crystal	space group	system	theory	remark	result	measured
Na3Ba3As2Bi(10-10) surface	P-62m	thickness t = 21.2 Å	HSE06	-	calculated smallest valence-to-conduction band gap at the same k-point 0.790 eV	-
chalcopyrite zinc silicon phosphide	I-42d	Cl-on-P substitution, 1/16 substitution	HSE06	-	calculated width of the largest electronic gap close to E_F 0.933 eV; calculated E_LUMO − E_HOMO 0.896 eV	undoped ZnSiP2 (chalcopyrite, I-42d): band gap 2.1 eV
strontium orthostannate	Cmce	Fe-on-Sn substitution, 1/4 substitution	optB88-vdW	-	total magnetic moment per cell 2 μ_B; largest local spin magnetic moment μ_spin 1.684 μ_B	-
Ra2MgF6	I4/mmm	-	PBEsol	-	mean atomic volume 15.5 A^3/atom	-
Na4CoO4	P-1	-	SCAN+rVV10	not the ground state	largest local spin magnetic moment μ_spin 3.141 μ_B	-
Sr2CaMg3	-	film, in (110) orientation,, slab thickness of about 9 Å, indexed in the ordered cell, Ca atoms nearest the surface replaced with Ba	PBEsol	-	mean NN distance 3.434 Å; thickness excluding van der Waals radii 6.509 Å; substituent–host nearest-neighbor distance in the film 3.542 Å	-
Hf3Rh2Al3	P-62m	In-on-Al substitution, 1/9 substitution	r²SCAN+SOC	-	electronic density of states near the Fermi level (within about 0.4 eV) 0.448 states/eV per atom	-
CaTlI3	-	2D sheet	HSE06	-	a 4.593 Å; b 12.91 Å; thickness excluding van der Waals radii 4.415 Å	-
LiBa2PtO6	Fm-3m	neutral Li-site vacancy, 40-atom host supercell	r²SCAN-L	-	electronic density of states near the Fermi level (within about 0.4 eV) 0.805 states/eV per atom	-
Ti3Se	I-4	-	PBEsol	without LO-TO splitting	highest-frequency Γ mode without LO–TO splitting 309 1/cm	-
KAgSe(100) surface	P4/nmm	thickness t = 8.9 Å	PBEsol	-	surface energy 0.37 J m-2	-
MgO2	Pa-3	Co substituting for Mg, 1 in 16	r²SCAN+rVV10	-	substitutional energy 3.59 eV	-
Pd5InSe	P4/mmm	-	PBEsol	-	mean atomic volume 16.1 A^3/atom	-
V2TaNbO8	Cmm2	-	PBEsol	-	electronic density of states near the Fermi level (within about 0.4 eV) 0.362 states/eV per atom; spin polarisation in the vicinity of the Fermi level 84.78 %; largest local spin magnetic moment μ_spin 1.671 μ_B	-
Hf2Rh2Au(100) surface	P4/mbm	thickness t = 11.0 Å	HSE12	doubtful	electronic density of states near the Fermi level (within about 0.2 eV) 0.370 states/eV per atom	-
BiGaSe3	P21/m	(010) surface, 7.8 Å film	HSE06	doubtful: the cells may differ in a second way, such as a distortion that only some of them made, so their differences needn't come from the stated change	calculated smallest valence-to-conduction band gap at the same k-point 2.230 eV	-
Y4SnPTe2	P2/m	neutral P vacancy, 32-atom cell, from the pure elements	HSE06	doubtful: it includes the strain energy of another functional's geometry	defect formation energy 4.42 eV	-
Co3NiCu3(100) surface	I4mm	thickness t = 3.7 Å	PBEsol	-	electron work function 4.48 eV	-
FeIr2Ni8	C2/m	-	r²SCAN	doubtful	G_VRH 108.1 GPa; aggregate Young's modulus Y (VRH) 281.2 GPa; ν_VRH 0.301; longitudinal sound speed in the polycrystalline material 5.623 km/s; transverse acoustic velocity v_T in polycrystalline form 3.002 km/s; Debye temperature (elastic) 443.0 K	-
Rb3KZn2SnPb	Pm	-	r²SCAN	-	calculated VBM–CBM gap 0.57 eV	-
RhIn2S4	Imma	Cl substituting for S (next to 3 In and 1 Rh), 1 in 16	r²SCAN	-	substitutional energy -0.14 eV	-
Na2CdSnS4(100) surface	I-4	thickness t = 9.7 Å	PET-OMat-S (machine-learned potential)	-	surface energy 0.33 J m-2	-
La8P3NS3	R-3m	As-on-P substitution, 1/6 substitution	r²SCAN	-	electronic density of states near the Fermi level (within about 0.4 eV) 0.605 states/eV per atom	-
La5As4Sb	Immm	Te substituting for As (site 1 of 2), 1 in 12	optB88-vdW	-	substitutional energy -0.57 eV	-